Computed values

PbSnSr4S6 in C2 by BLYP (remark: doubtful: it includes the strain energy of another functional's geometry) → Sr2SnS3–Sr2PbS3 mixing energy (C2/c endmembers as reference) 0.012 meV per atom